Calculated properties

At the DFT (PBE) level, Cu(Mn) in calcite-type MnCO3 (1 out of 8) shows a unit-cell edge length a of 4.787 Å, a c-axis length of 15.67 Å, a mean dopant–neighbour distance over the 6 closest atoms of 2.210 Å and a lattice volume change on a per-atom basis of -1.315 %. According to DFT (PBE), Ge2Sn (P-3m1, no. 164) has a unit-cell edge length a of 4.266 Å, a c-axis length of 10.68 Å, a ρ_calc of 5.208 g/cm³, an average nearest-neighbor distance of 2.591 Å and a d_min (non-H atoms only) of 2.512 Å. According to DFT (PBE), a two-dimensional structure of Y2ClF has a unit-cell edge length a of 3.697 Å, an average nearest-neighbor distance of 2.444 Å, a height difference Δz between the highest and lowest atoms of 6.440 Å, an average bond length from Cl to its 3 closest atoms of 2.833 Å and an average bond length from F to its 3 closest atoms of 2.321 Å. According to DFT (PBE), trirutile MgTa2O6 has a unit-cell edge length a of 4.774 Å and a c-axis length of 9.253 Å. When it is measured, a = 4.719, c = 9.2 Å (trirutile).